DFT results

Task: estimate the r²SCANh result for Cs2ThAu2Se4 (space group C2/m).
Answer: calculated minimum direct band gap 2.234 eV